At the r²SCAN with a full core hole level, an O atom (neighbours In at 2.04 Å (which has 5 O), In at 2.10 Å (6 O), In at 2.20 Å (5 O), Zn at 2.40 Å (5 O)) in amorphous InZnO_x (In/Zn = 1/2) (defect-free, quenched sample 4, 1 eV broadening, energy scale calibrated to ZnO's measured peak) (remark: not checked against measurements; a learned potential made the glass) shows a peak cross-section of the O K-edge absorption (1st of 5 peaks) of 0.82 Mb, a peak cross-section of the O K-edge absorption (2nd of 5 peaks) of 0.70 Mb, a peak cross-section of the O K-edge absorption (3rd of 5 peaks) of 0.69 Mb, a peak cross-section of the O K-edge absorption (4th of 5 peaks) of 0.71 Mb and a peak cross-section of the O K-edge absorption (5th of 5 peaks) of 0.38 Mb. According to r²SCAN with half a core hole, an O atom (of a hydroxyl; neighbours Zn at 1.93 Å (which has 5 O), In at 2.10 Å (6 O); H at 0.973 Å; 0.97 Å from the defect) at interstitial H (charge +1; as a hydroxyl; nearest metals Zn at 2.6 Å, Ga at 2.8 Å, In at 2.8 Å, In at 2.8 Å and Ga at 2.9 Å) in In-Ga-Zn oxide (amorphous, 2:1:3 metal atomic ratio) (1 eV broadening, energy scale calibrated to ZnO's measured peak) (remark: not checked against measurements; a learned potential made the glass; includes a lasting rearrangement of the glass) has a peak cross-section of the O K-edge absorption (1st of 2 peaks) of 0.50 Mb and a peak cross-section of the O K-edge absorption (2nd of 2 peaks) of 1.23 Mb.